Calculated properties

[r2SCAN+rVV10] (101)-oriented alpha-cristobalite SiO2 with 4.9 Q3 Si-OH surface sites per nm², band of the antisymmetric C-H stretch of CH2 bonded to C and Zn (one mode per cell) at the reacting site after the step O-SiMe3* + ZnEt2 → O-ZnEt* + SiMe3Et (earlier: SiMe3(NMe2) binds at O-H and loses NMe2 as HNMe2), cell area 1.6 nm² (remark: such values missed their lab check in r2SCAN+rVV10; the product may have lower forms): harmonic wavenumber = 3032 cm-1, anharmonic wavenumber (Morse estimate) = 2899 cm-1, harmonic wavenumber with D in place of H = 2240 cm-1
[PBEsol ΔSCF on r2SCAN geometries] ZrSiO4 [I41/amd], P on Si's site next to interstitial H, charge -2, atom: O with 1 P at 1.81 Å and 2 Zr at 2.05 Å, 1.8 Å from the defect (remark: such values missed their lab check): core-level O 1s binding-energy shift (relative to the perfect crystal) = -1.56 eV
[optB86b-vdW] WS2 6-layer with stacking sequence AbA/BcB/CaC/BcB/AbA/BcB, atomic planes listed from the bottom, A/B/C for anions and a/b/c for cations (remark: not checked against measurements): valence band maximum relative to the vacuum above = -5.299 eV, conduction band minimum relative to the vacuum above = -4.225 eV
[DD-PBE0 on HSE06 geometries] wurtzite AlN, titanium incorporated on the aluminum sublattice, charge -1, spin 1, about C3v symmetry, nucleus: Al with 4 N at 1.85 to 1.92 Å, 2.93 Å from the atom with the most spin, mean of 3 alike (remark: the sign means little, as η is near 1): quadrupole coupling eQVzz/h of ²⁷Al = -1.85 MHz
[r2SCAN+rVV10] α-AlF3(01-12), five-coordinated site, ligand transfer F* + CCl4 → Cl* + CFCl3, which hands Cl to a top Al atom (originally bonded to 5 F), 1.92 nm² surface cell (remark: not checked against measurements; the ligand ends on another atom): reaction energy (from the separated reactants to the separated products) = 0.09 eV, desorption energy of the gaseous product = 0.30 eV
[ωB97M-V//ωB97X-D3(BJ)] gas-phase dissociative ionization e⁻ + YCl2(NEt2) → YCl(NEt2)⁺ (rearranged) + Cl + 2 e⁻ (remark: not checked against measurements): thermochemical threshold energy at 0 K = 10.89 eV
[TASK] In_Hf defect near the interface between amorphous HfO2 and the amorphous In2O3 beneath it, a-HfO2 side, 1.3 Å from interface 1, site with 6 O nearest neighbors (remark: one site in one model; a metastable level in HSE06; not converged with the cell's size; the same calculation in HSE06 missed its lab check): transition level above valence band of amorphous In2O3 (0/-1) = 0.35 eV
[r2SCAN+rVV10] gadolinium-doped HfO2 in the polar Pca2_1 phase, Gd on 12.5% of cation sites with compensating V_O on 3.12% of O sites, (111)-oriented film at 0% biaxial strain, single Hf28Gd4O62 special quasirandom structure, lowest unconstrained polarization-switching path found for 32 formula units (remark: 4f levels left out): volume per cation site (at the transition state) = 33.99 Å³, calculated band gap (at the transition state) = 4.45 eV
[TASK on r2SCAN geometries] carbon-doped GaAlAs2 (P-4m2) with [C_As] = 1.4×10²¹ cm⁻³ (6.25% of that sublattice), non-SOC calculation, ordered alloy host at its undoped r2SCAN lattice constants, periodic neutral impurity array (remark: not checked against measurements): band velocity relative to the undoped band's (corrected for the array's band folding, at the Fermi surface) = 0.97, spectral weight kept by the unfolded band (at the Fermi surface) = 91 %, share of the band on C (at the Fermi surface) = 2.1 %, share of the band on the replaced atom before doping (at the Fermi surface) = 4.9 %
[HSE] free-standing BiOCl monolayer with P at the Cl site (remark: depends on the cell's size; the same atoms are lower as another defect; one charge is never the lowest in HSE06 (negative U); such values missed their lab check): transition level above valence band (+1/0) = 2.08 eV, transition level below conduction band (+1/0) = 1.69 eV, transition level relative to the vacuum level (+1/0) = -6.10 eV
[r²SCAN] c-Si, bismuth on a lattice site complexed with indium on a lattice site, most favourable atomic arrangement for each defect charge: lowest principal value of the elastic dipole (positive if it expands the crystal) (charge 0) = 14.8 eV, middle principal value of the elastic dipole (positive if it expands the crystal) (charge 0) = 16.3 eV, highest principal value of the elastic dipole (positive if it expands the crystal) (charge 0) = 16.3 eV
[r²SCAN] α-GaN, oxygen interstitial defect, charge -2, C3v symmetry, local vibrational mode: the 2nd highest of 3 found about its light atoms, in a phonon gap: share of the mode's kinetic energy (on the defect's O) = 0.47, share of the mode's kinetic energy (on a Ga 1.90 Å from the defect's O, the highest in share of 3 such) = 0.08, share of the mode's kinetic energy (on a Ga 1.90 Å from the defect's O, the 2nd highest in share of 3 such) = 0.08, share of the mode's kinetic energy (on a Ga 1.90 Å from the defect's O, the 3rd highest in share of 3 such) = 0.08, share of the mode's kinetic energy (on a nearby N, the highest in share of 3 such) = 0.03, share of the mode's kinetic energy (on a nearby N, the 2nd highest in share of 3 such) = 0.03